DFT results

* wurtzite AlN (P63mc), Be on Al's site next to Ti on Al's site, charge 0: r²SCAN (remark: such values missed their lab check) initial-state N 1s core-level binding energy shift relative to the pristine crystal for an atom 1.2 Å from the defect center 0.23 eV, initial-state N 1s core-level binding energy shift relative to the pristine crystal for an atom 1.9 Å from the defect center -0.18 eV, mean initial-state N 1s binding energy shift of 2 atoms at 2.5 Å from the defect centre, relative to the pristine crystal 0.49 eV, mean initial-state N 1s binding energy shift of 2 atoms at 2.9 Å from the defect centre, relative to the pristine crystal -0.44 eV, initial-state N 1s core-level binding energy shift relative to the pristine crystal for an atom 3.3 Å from the defect center 0.61 eV, initial-state N 1s core-level binding energy shift relative to the pristine crystal for an atom 4.3 Å from the defect center -0.21 eV
* cubic rhodium (Rh) (Fm3̄m), under a constant hydrostatic pressure of 4 GPa, in tension along [111], other stresses relaxed, stress and strain counted from the hydrostatic state: r²SCAN (remark: run without spin, though a magnetic state lies lower at the highest stress; past the first instability in r2SCAN) ε_trans (⊥ load, ⊥ [11̄0]) at ε_axial = +25% -3.3 %, ε_trans (⊥ load, ⊥ [11̄0]) at ε_axial = +27.5% -3.6 %